First-principles data

- ScPd3(100) [Pm-3m] on a Cu2CdSnS4(001) [I-42m] substrate: r2SCAN+rVV10 with HSE06 band edges (remark: this method failed a lab check: a barrier's change between two metals on one substrate) φ_Bn 0.33 eV, φ_Bp 0.74 eV
- Ga0.6Ba0.4O1.3 deposited on GaN: r2SCAN with hybrid band edges (remark: a learned potential made the glass; this method failed a lab check: barrier for electrons) conduction-edge offset (barrier for electrons) 1.448 eV
- Pd(001) on MoO3(100) (molybdite structure): r2SCAN+rVV10 with HSE06 band edges φ_Bn 0.39 eV
- LaRu2(111) [Fd-3m] on a BaPdS2(110) [Cmcm] substrate: r2SCAN+rVV10 with HSE06 band edges (remark: this method failed a lab check: a barrier's change between two metals on one substrate) φ_Bn 0.30 eV, φ_Bp 0.90 eV